compound, symmetry, functional, formation energy per atom [eV per atom]
Ag2 Ba1 Nb1 S4, I222, HSE06 hybrid DFT, -0.96